Simulation summary

Task: estimate the r²SCAN+rVV10 result for Ba7BiSb2O2 (space group I4/mmm).
Answer: resistivity times mean free path along worst axis 115 ×10⁻¹⁶ Ω m²

Q: What does r²SCAN give for LiSc2MgHg4 (space group R-3m)?
A: The resistivity times mean free path along worst axis is 15.3 ×10⁻¹⁶ Ω m².

Task: estimate the r²SCAN result for LaNiNb2N4 (space group Cmcm).
Answer: resistivity times mean free path along worst axis 432 ×10⁻¹⁶ Ω m²

Q: What does r²SCAN give for Y2Rh4Zn2B (space group I4/mmm)?
A: The resistivity times mean free path along worst axis is 15.2 ×10⁻¹⁶ Ω m².

Q: What does r²SCAN give for MnCoB2 (space group Pmn21)?
A: The resistivity times mean free path along worst axis is 81.1 ×10⁻¹⁶ Ω m².

Q: What does r²SCAN give for Ag3F (space group P21/m)?
A: The resistivity times mean free path along worst axis is 40.1 ×10⁻¹⁶ Ω m².

Task: estimate the r²SCAN result for V4Fe (space group C2/m).
Answer: resistivity times mean free path along worst axis 9.87 ×10⁻¹⁶ Ω m² and spin polarisation of current 34 %

Q: What does r²SCAN give for MgRhZn (space group Imma)?
A: The resistivity times mean free path along worst axis is 23.5 ×10⁻¹⁶ Ω m².

Q: What does r²SCAN+rVV10 give for La6ZnBi2 (space group P-62m)?
A: The resistivity times mean free path along worst axis is 67.0 ×10⁻¹⁶ Ω m² and the spin polarisation of current is 73 %.

Task: estimate the r²SCAN result for Zr4Fe2In5 (space group P2/m).
Answer: resistivity times mean free path along worst axis 37.1 ×10⁻¹⁶ Ω m² and spin polarisation of current 20 %

Task: estimate the r²SCAN result for Ca3Au4Zn7 (space group C2/m).
Answer: resistivity times mean free path along worst axis 21.8 ×10⁻¹⁶ Ω m²

Q: What does r²SCAN give for Y2Pd4P3 (space group I-4m2)?
A: The resistivity times mean free path along worst axis is 266 ×10⁻¹⁶ Ω m².

Task: estimate the r²SCAN result for Ti4InAsN2 (space group P-6m2).
Answer: resistivity times mean free path along worst axis 25.3 ×10⁻¹⁶ Ω m²

Task: estimate the r²SCAN result for CeAl4 (space group I4/mmm).
Answer: resistivity times mean free path along worst axis 13.8 ×10⁻¹⁶ Ω m² and spin polarisation of current -23 %

Q: What does r²SCAN give for Ni14AlAs (space group P4/mmm)?
A: The resistivity times mean free path along worst axis is 12.2 ×10⁻¹⁶ Ω m² and the spin polarisation of current is 38 %.

Q: What does r²SCAN give for YRhAg2 (space group I4/mmm)?
A: The resistivity times mean free path along worst axis is 20.7 ×10⁻¹⁶ Ω m².

Task: estimate the r²SCAN result for BaZnSn2 (space group Cmcm).
Answer: resistivity times mean free path along worst axis 68.5 ×10⁻¹⁶ Ω m²

Q: What does r²SCAN give for ScPd2Au (space group Pmmn)?
A: The resistivity times mean free path along worst axis is 18.4 ×10⁻¹⁶ Ω m².

Q: What does r²SCAN give for Ba2Zn4GeSi3 (space group P-4m2)?
A: The resistivity times mean free path along worst axis is 79.2 ×10⁻¹⁶ Ω m².

Q: What does r²SCAN give for La4Ir2Pt (space group I-42d)?
A: The resistivity times mean free path along worst axis is 119 ×10⁻¹⁶ Ω m².

Task: estimate the r²SCAN result for Ir6Zn5Si (space group Immm).
Answer: resistivity times mean free path along worst axis 11.2 ×10⁻¹⁶ Ω m²

Q: What does r²SCAN+rVV10 give for InCr2V2Te8 (space group Imm2)?
A: The resistivity times mean free path along worst axis is 479 ×10⁻¹⁶ Ω m² and the spin polarisation of current is 10 %.

Q: What does r²SCAN give for SrPt2Zn2 (space group P4/nmm)?
A: The resistivity times mean free path along worst axis is 38.4 ×10⁻¹⁶ Ω m².

Q: What does r²SCAN give for Y2PdPt2 (space group P4/mbm)?
A: The resistivity times mean free path along worst axis is 21.2 ×10⁻¹⁶ Ω m².